{"compound": "Li2IrIn intermetallic", "space_group": "F-43m", "method": "WC", "mean density of states in a window of roughly ±0.4 eV centred on EF [states/eV per atom]": 0.318}
{"compound": "body-centered tetragonal lithium boron nitride", "system": "Si_N defect, site fraction 1/8", "method": "r²SCAN", "remark": "doubtful: it includes the strain energy of another functional's geometry", "substitutional energy [eV]": 4.83}
{"compound": "AlB3N4", "space_group": "Cm", "method": "GGA-PBEsol", "density [g/cm3]": 3.418, "average distance from each atom to its closest neighbor [Å]": 1.597, "length of lattice vector a [Å]": 9.970, "b lattice parameter [Å]": 2.681, "cell length c [Å]": 4.713, "conventional unit cell angle β [deg]": 117.1}
{"compound": "Cu2TeSe", "space_group": "P-6m2", "system": "(11-20) facet, 6.1 Å thick", "method": "GGA-PBE", "surface energy γ [J/m2]": 0.27}
{"compound": "HfTi3C2N2", "space_group": "Pm", "system": "Nb_Ti defect (site 3 of 3), site fraction 1/12", "method": "r²SCAN", "length of lattice vector a [Å]": 5.354, "b lattice parameter [Å]": 3.095, "cell length c [Å]": 5.371, "avg. dopant–NN distance (6 neighbors) [Å]": 2.181, "per-atom volume change ΔV/V0 [%]": 0.817}
{"compound": "In3P2Sb", "space_group": "Imm2", "method": "r²SCAN+rVV10", "remark": "doubtful: the gap is so narrow that the bands may be crossed or inverted", "calculated E_gap [eV]": 0.12}
{"compound": "scandium aluminum nitride (Sc2AlN3)", "space_group": "C2/c", "system": "(010) facet, 13.9 Å thick", "method": "GGA-PBEsol", "surface energy γ [J/m2]": 2.72}
{"compound": "Sn3SSe5", "space_group": "R3", "system": "sheet, 2 layers", "method": "RPBE+D3", "remark": "doubtful", "electron affinity [eV]": 5.40}
{"compound": "BaSrHfTiO6", "space_group": "I-4", "system": "Ta substituting for Ti, 1 in 4", "method": "PBE+U", "remark": "doubtful: the moment doesn't fit the electron count, so bands are partly filled on this k-mesh", "M_tot per cell [Bohr magnetons]": 0.563, "maximum local spin moment [Bohr magnetons]": 0.134}
{"compound": "In2NAs", "space_group": "P-4m2", "system": "neutral As_i defect, 32-site supercell", "method": "RPBE", "mean density of states in a window of roughly ±0.4 eV centred on EF [states/eV per atom]": 0.099}
{"compound": "CuInSnGeO6", "space_group": "R3", "method": "MACE-MPA-0 (machine-learned potential)", "θD from elastic constants [K]": 391.8}
{"compound": "Na2LiSn intermetallic", "space_group": "P63/mmc", "method": "PET-OMat-S (machine-learned potential)", "average volume per atom [Å³ per atom]": 27.3}